| Formula | Space group | Case | Functional | Remark | Result |
|---|---|---|---|---|---|
| the gas-phase reaction BiFCl2 → BiCl2 + F | - | - | a collision-limit estimate on r2SCAN-D4//PBE0-D3(BJ) | not checked against measurements | upper-limit estimate of log10(k∞ / s⁻¹) at T = 200 °C -28.2; upper-limit estimate of log10(k∞ / s⁻¹) at T = 300 °C -20.4; upper-limit estimate of log10(k∞ / s⁻¹) at T = 400 °C -14.9 |
| Rh (rhodium metal) | Fm-3m, no. 225 | ruthenium on the rhodium sublattice at the γus configuration for (111) slip by 1/6[11-2] | r2SCAN meta-GGA | not checked against measurements | segregation energy at the site closest to the fault plane (negative = bound) 0.067 eV; segregation energy at the lowest-energy site near the fault (negative = bound) -0.039 eV; Δγ per 1% of sites (dilute random solution estimate) 1.0 mJ/m² |
| uncovered (110) face of tungsten | - | C atom (bonded to 2 H, C and Ru; one of 2 alike) of intact adsorbed tricarbonyl(2,3-dimethylbutadiene)ruthenium, areal coverage of 0.88 per square nanometer | RPBE ΔSCF on r2SCAN+rVV10 geometries | its lab check passed, but had no case like this; at best metastable, as a reacted form is lower | C 1s BE (vs. EF, one-point calibration to experiment) 283.74 eV |
| α-cristobalite SiO2(101) surface with 4.9 single silanol groups per nm² | - | band of the Si-O stretch of OH bonded to Si (mixed with the bend of OH bonded to Si; motion of the slab's own bonds; 5 modes per cell) at the reacting site before the step O-H* + Hf(OMe)4 → O-Hf(OMe)3* + MeOH, supercell cross-section 1.6 nm² | r2SCAN+rVV10 | such values missed their lab check in r2SCAN+rVV10 | minimum harmonic wavenumber among the band's modes 889 cm^-1; highest harmonic frequency in the band 953 cm^-1; harmonic wavenumber ν̃ probed by a surface-normal electric field 926 cm^-1; harmonic wavenumber ν̃ probed by an in-plane electric field 908 cm^-1 |